| Crystal | System | Method | Remark | Result |
|---|---|---|---|---|
| aqueous-phase Si–N bond cleavage by H2O, aided by F⁻, in the SiN_x model cluster Si(NHSiH$_{3}$)$_{3}$-NH$_{2}$ | 3 added explicit waters, c(etchant) = 1 mol/L, along the associative path | ωB97M-V/SMD//B3LYP-D4 | this method missed its lab check | ΔG of the reactant complex vs. separated reactants (25 °C) 23.2 kJ mol⁻¹; G$_{rel}$ of the 1st TS (forming Si–O bond, 25 °C, zero at separated reactants) 103.9 kJ mol⁻¹; ΔG of the adduct intermediate with respect to the separate reactants at 25 °C 10.2 kJ mol⁻¹; Gibbs free energy of the product complex relative to the separated reactants at 25 °C -29.1 kJ mol⁻¹ |
| amorphous In-Zn-O with In:Zn = 5:1 | O atom (bonded to 1 In and 2 Zn; 2.85 Å from the defect) at interstitial H (charge -1; as H on metal; nearest metals In at 1.9 Å, In at 2.3 Å, Zn at 2.6 Å, Zn at 2.9 Å and In at 3.2 Å) | LAK on r2SCAN geometries | such values missed their lab check; a learned potential made the glass; usually not the lowest form at this charge | nuclear quadrupole coupling constant C_Q of ¹⁷O 4.20 MHz |